compound  symmetry  method  energy of mixing from ZnO and MgO in the P63mc structure [meV/atom]
ordered Mg0.5Zn0.5O  Cm  rigid-ion Morse (force field)  -0.874
Mg5ZnO6  P31m  SevenNet-l3i5 (machine-learned potential)  -4.514